DFT results

When TaCu3Al2 (P63/mmc) is calculated with PBEsol, the compression modulus is 158 GPa.